Calculated properties

Crystal, Case, Method, Remark, Result
CoH(PF3)4* dissociation to Co(PF3)4* + H* on the CoAl(110) surface exposing both Al and Co, -, RPBE//rev-vdW-DF2, this method puts whole depositions too far uphill, "reaction energy relative to isolated adsorbed species, without coadsorbate interactions -0.24 eV"
gas-phase dissociative electron attachment e⁻ + Zn(tBu) → Zn + tBu⁻, -, ωB97M-V//ωB97X-D3(BJ), not checked against measurements, thermochemical onset at 0 K 0.34 eV
a free-standing (112) film of 8 cation layers cut from tetragonal (P42/nmc) HfO2, "indexed on a 3.6 × 3.6 × 5.2 Å cell, at +1.5% biaxial strain, bare", r²SCAN+rVV10, not checked against measurements; it may have no barrier to the lower form; only metastable, "γ_surf (mean of both faces, relative to the equally strained crystal) 2.1 J m⁻²; ΔE vs. unstrained bulk m-phase (P21/c) 744.5 meV per cation; ΔE above the lowest-energy configuration found for the same film 102 meV per cation; size of the vacuum-level shift from one face to the other 0.80 eV"
third transition state in the aqueous cleavage of the Si-H bond of Si(SiH3)(NH2)(OH)-H (a cluster model of silicon with nitrogen) by HF2⁻, "3 further explicit waters, etchant at 1 mol/L, associative path; at this point: Si-H breaks and H transfer", ωB97M-V/SMD//B3LYP-D4, -, WBI(Si–H_leaving) 0.34; IAO charge on the central Si atom 1.46 e; intrinsic atomic orbital (IAO) charge of the departing hydrogen -0.28 e